Computed values

- famatinite-type Cu3SbSe4, arsenic incorporated on the antimony sublattice (As_Sb), 1 in 4: DFT-LDA (remark: doubtful: it includes the strain energy of another functional's geometry) energy of substitution 0.3 eV
- tetragonal LaIrAl6 [P4/mmm], zirconium incorporated on the lanthanum sublattice (Zr_La), 1 in 4: DFT (PBEsol) energy of substitution 1.6 eV
- CdZn2Te3 [C2221], B substituting for Zn (site 2 of 2), 1 in 8: r2SCAN meta-GGA energy of substitution 3.7 eV
- tetragonal CuInSiTe4 [I-4], cadmium incorporated on the indium sublattice (Cd_In), 1 in 5: MACE-MPA-0 (machine-learned potential) energy of substitution 0.1 eV
- trigonal Bi2STeCl2 [P3m1], bromine incorporated on the chlorine sublattice (Br_Cl) (site 1 of 2), 1 in 8: r²SCAN+D3(BJ) energy of substitution 0.2 eV
- cubic CsVN2 [Fd-3m], niobium incorporated on the vanadium sublattice (Nb_V), 1 in 8: HSE06 hybrid DFT energy of substitution -0.1 eV
- cubic HfPdAgIn [F-43m], silicon incorporated on the indium sublattice (Si_In), 1 in 8: r²SCAN+SOC energy of substitution 0.6 eV
- monoclinic Tl2Te3 [C2/m], bromine incorporated on the tellurium sublattice (Br_Te) (4-fold site), 1 in 18: DFT (PBEsol) (remark: doubtful) energy of substitution -0.6 eV
- FeAl2 [Fddd], Rh substituting for Fe, 1 in 16: HSE06 hybrid DFT (remark: doubtful: it includes the strain energy of another functional's geometry) energy of substitution -12.1 eV
- monoclinic Ca2GaAl2 [C2/m], tin incorporated on the gallium sublattice (Sn_Ga), 1 in 6: DFT-LDA (remark: doubtful: it includes the strain energy of another functional's geometry) energy of substitution -0.1 eV
- cubic RuNi7 [Fm-3m], palladium incorporated on the ruthenium sublattice (Pd_Ru), 1 in 4: DFT (PBEsol) energy of substitution -0.6 eV
- ScFeCo2Sb2 [Pmn21], Cu substituting for Co (next to 1 Fe, 4 Sb and 3 Sc), 1 in 8: r²SCAN+rVV10 (remark: doubtful: it includes the strain energy of another functional's geometry) energy of substitution -0.1 eV
- trigonal Sn3Ge3Se5Te [P3m1], lead incorporated on the tin sublattice (Pb_Sn) (site 2 of 3), 1 in 9: vdW-DF3-opt1 (remark: doubtful: it includes the strain energy of another functional's geometry) energy of substitution -0.1 eV
- YAlCO [R-3m], N substituting for C, 1 in 8: r2SCAN meta-GGA (remark: doubtful) energy of substitution -1.7 eV
- orthorhombic Ag2CdGeS4 [Pmn2_1], molybdenum incorporated on the silver sublattice (Mo_Ag), 1 in 8: DFT-LDA (remark: doubtful: it includes the strain energy of another functional's geometry) energy of substitution 1.8 eV
- trigonal YPdTl [P31m], gold incorporated on the thallium sublattice (Au_Tl), 1 in 9: MACE-MPA-0 (machine-learned potential) energy of substitution -0.5 eV
- tetradymite-type Bi2Te2Se [R-3m], Ir substituting for Bi, 1 in 14: HSE06 hybrid DFT (remark: doubtful: it includes the strain energy of another functional's geometry) energy of substitution 0.4 eV
- hexagonal LaAuBi [P6_3/mmc], indium incorporated on the gold sublattice (In_Au), 1 in 12: PET-OMAD-S+D3(BJ) (machine-learned potential) energy of substitution 1.1 eV
- trigonal W3VS7Se [P3m1], antimony incorporated on the selenium sublattice (Sb_Se), 1 in 4: r2SCAN meta-GGA (remark: doubtful: it includes the strain energy of another functional's geometry) energy of substitution 2.4 eV
- orthorhombic KGa3 [F222], aluminum incorporated on the gallium sublattice (Al_Ga) (5-fold site), 1 in 18: r2SCAN meta-GGA energy of substitution 0.3 eV
- tetragonal Zr3GeO8 [I-42m], sodium incorporated on the zirconium sublattice (Na_Zr) (8-fold site), 1 in 6: DFT (PBEsol) energy of substitution 11.8 eV
- Pb7SnS8 [I4/mmm], Sb substituting for Pb (site 1 of 2), 1 in 14: r2SCAN meta-GGA (remark: doubtful) energy of substitution 1.6 eV
- 2H-WS2 [P6_3/mmc], gold incorporated on the tungsten sublattice (Au_W), 1 in 8: r²SCAN+D3(BJ) (remark: doubtful) energy of substitution 6.6 eV
- Nb4VC5 [C2/m], Si substituting for C (next to 4 Nb and 2 V), 1 in 15: HSE06 hybrid DFT energy of substitution 2.1 eV